First-principles data

H-terminated Ge(111) (one H per surface Ge atom), etch step (*Ge)SiF3 + H2O(g) → *GeH + SiF3(OH)(g) (H2O breaking the last Si-Ge back bond), computational cell spanning 1.25 nm² in the surface plane / transition-state theory on r2SCAN+rVV10 (remark: this method missed its lab check on barriers) / log₁₀ of the barrier-crossing rate (s⁻¹ per free site) from the gas phase at 25 °C and 1 Torr -15.2 / log₁₀ of the barrier-crossing rate (s⁻¹ per free site) from the gas phase at 250 °C and 1 Torr -7.7 / log₁₀ of the barrier-crossing rate (s⁻¹ per free site) from the gas phase at 600 °C and 1 Torr -3.5 / log10(k/s⁻¹) for barrier crossing from the adsorbed state at 25 °C -9.0 / log10(k/s⁻¹) for barrier crossing from the adsorbed state at 250 °C -0.2
OH-terminated α-cristobalite SiO2(101) with 4.9 OH nm⁻² as single silanols, reaction O-SiH(NMe2)2* + H2O → O-Si(NMe2)2(OH)* + H2 (co-reactant's ligand exchange; following O-H* + SiH(NMe2)3 → O-SiH(NMe2)2* + HNMe2; the grafted Si is bonded to one O of the surface), calculated in a cell of 1.63 square nanometers / transition-state theory on HSE06-D3(BJ)//r2SCAN+rVV10 (remark: r2SCAN+rVV10 missed its lab check on barriers; a higher saddle may lie on the way) / log10 of the barrier-crossing rate in s⁻¹ per vacant site from the gas phase at 100 °C and 1 Torr -12.5 / log10 of the barrier-crossing rate in s⁻¹ per vacant site from the gas phase at 200 °C and 1 Torr -9.6 / log10 of the barrier-crossing rate in s⁻¹ per vacant site from the gas phase at 300 °C and 1 Torr -7.7 / log10 of the barrier-crossing rate in s⁻¹ per vacant site from the gas phase at 400 °C and 1 Torr -6.3 / log10(k/s⁻¹) from the adsorbed state at 100 °C -10.1 / log10(k/s⁻¹) from the adsorbed state at 200 °C -5.4